When the (110) facet of Ir2CoPt [P4mm, #99] (film 3.8 angstroms in thickness) is calculated with vdW-DF2 (remark: doubtful: it includes the strain energy of another functional's geometry), the E_surf is 1.77 J m-2. We ran DFT (PBEsol) on the (001) surface of NaSnF2Br [P21/m] (7.7 Å film) and found that its E_surf is 0.21 J m-2. We ran DFT (PBEsol) on the (010) facet of Rh6NiAl5 [Cmmm, #65] (film 6.3 angstroms in thickness) and found that its E_surf is 2.25 J m-2. We ran HSE06 hybrid DFT on the (101) facet of ScCuOS [P4/nmm, #129] (film 13.2 angstroms in thickness) (remark: doubtful: it includes the strain energy of another functional's geometry) and found that its E_surf is 0.17 J m-2. We ran EAM (force field) on the (100) facet of Co3Pt3Ni2 [Immm, #71] (film 3.6 angstroms in thickness) and found that its E_surf is 2.56 J m-2. When the (110) surface of Zr5NiZn4 [P4/mmm] (9.2 Å film) is calculated with DFT (PBEsol), the E_surf is 1.82 J m-2. We ran MACE-MPA-0 (machine-learned potential) on the (110) facet of CaCuAs [I41md, #109] (film 5.8 angstroms in thickness) and found that its E_surf is 0.81 J m-2. When the (100) facet of Cd4HgS4Te [Imm2, #44] (film 8.5 angstroms in thickness) is calculated with r2SCAN meta-GGA, the E_surf is 0.34 J m-2. When the (010) surface of Y2NiGe [P21/m] (4.1 Å film) is calculated with r2SCAN meta-GGA, the E_surf is 1.32 J m-2. We ran DFT (PBEsol) on the (11-20) facet of BaMgZn2Ga2 [P-3m1, #164] (film 8.8 angstroms in thickness) and found that its E_surf is 0.80 J m-2. We ran HSE06 hybrid DFT on the (101) facet of BaGd2PdO5 [P4/mbm, #127] (film 8.7 angstroms in thickness) (remark: doubtful: it includes the strain energy of another functional's geometry) and found that its E_surf is 1.18 J m-2. When the (100) facet of MnNbO4 [I-4m2, #119] (film 5.8 angstroms in thickness) is calculated with AM05 (remark: doubtful: it includes the strain energy of another functional's geometry), the E_surf is 0.72 J m-2. We ran r²SCAN+D3(BJ)-ATM on the (11-20) facet of MgCd2Zn2Se5 [R3m, #160] (film 8.3 angstroms in thickness) and found that its E_surf is 0.47 J m-2. When the (110) facet of Y2ZnAl [P4/mmm, #123] (film 5.0 angstroms in thickness) is calculated with HSE06 hybrid DFT (remark: doubtful: it includes the strain energy of another functional's geometry), the E_surf is 1.20 J m-2. When the (001) facet of stannous sulfide [P4/nmm, #129] (film 11.8 angstroms in thickness) is calculated with HISS (remark: doubtful: it includes the strain energy of another functional's geometry), the E_surf is -0.16 J m-2. We ran vdW-DF3-opt1 on the (100) facet of TaAu5 [C2/m, #12] (film 17.9 angstroms in thickness) (remark: doubtful: it includes the strain energy of another functional's geometry) and found that its E_surf is 1.21 J m-2. We ran SOGGA on the (110) facet of TiCoAgAl [P4mm, #99] (film 8.0 angstroms in thickness) (remark: doubtful: it includes the strain energy of another functional's geometry) and found that its E_surf is 1.77 J m-2. We ran r²SCAN+SOC on the (0001) facet of Ag6Al [R-3, #148] (film 7.0 angstroms in thickness) (remark: doubtful: it includes the strain energy of another functional's geometry) and found that its E_surf is 0.94 J m-2. We ran r2SCAN meta-GGA on the (101) facet of LaCu2Zn4 [I4/mmm, #139] (film 8.0 angstroms in thickness) and found that its E_surf is 1.40 J m-2. We ran MACE-MPA-0 (machine-learned potential) on the (101) facet of MgZr4Cu [P4/mmm, #123] (film 12.1 angstroms in thickness) and found that its E_surf is 1.61 J m-2. When the (11-20) facet of Hf4GeC2Bi [P-6m2, #187] (film 6.7 angstroms in thickness) is calculated with AM05 (remark: doubtful: it includes the strain energy of another functional's geometry), the E_surf is 2.08 J m-2. When the (100) facet of AgZnPS4 [I-4, #82] (film 5.7 angstroms in thickness) is calculated with r2SCAN meta-GGA, the E_surf is 0.28 J m-2. We ran HISS on the (010) surface of FrHPo [Amm2] (12.5 Å film) (remark: doubtful) and found that its E_surf is 0.17 J m-2. When the (100) facet of In2Ga3AsSb4 [Imm2, #44] (film 4.4 angstroms in thickness) is calculated with HSE06 hybrid DFT (remark: doubtful: it includes the strain energy of another functional's geometry), the E_surf is 0.38 J m-2. When the (110) surface of PbCO2Cl [C2/m] (12.4 Å film) is calculated with BLYP (remark: doubtful: it includes the strain energy of another functional's geometry), the E_surf is 0.05 J m-2. When the (11-20) surface of HgP2 [Cm] (8.3 Å film) is calculated with MS-PBEl (remark: doubtful: it includes the strain energy of another functional's geometry), the E_surf is 0.46 J m-2. We ran DFT (PBEsol) on the (100) facet of HfVO4 [C2/m, #12] (film 6.0 angstroms in thickness) and found that its E_surf is 0.62 J m-2. When the (10-10) facet of YAlSi [P-62m, #189] (film 6.0 angstroms in thickness) is calculated with DFT-LDA (remark: doubtful: it includes the strain energy of another functional's geometry), the E_surf is 1.41 J m-2. When the (100) facet of Au3InSb2 [I4/mmm, #139] (film 7.9 angstroms in thickness) is calculated with DFT (PBEsol), the E_surf is 0.76 J m-2. We ran HSEsol on the (010) surface of Sc6SiSe3S2 [C2/m] (16.8 Å film) (remark: doubtful: it includes the strain energy of another functional's geometry) and found that its E_surf is 1.09 J m-2. When the (100) facet of Cd4AsSe2I [I-42m, #121] (film 9.3 angstroms in thickness) is calculated with r2SCAN meta-GGA, the E_surf is 0.40 J m-2. We ran AM05 on the (11-20) facet of MgCdZn3Te5 [R3m, #160] (film 8.8 angstroms in thickness) (remark: doubtful: it includes the strain energy of another functional's geometry) and found that its E_surf is 0.26 J m-2.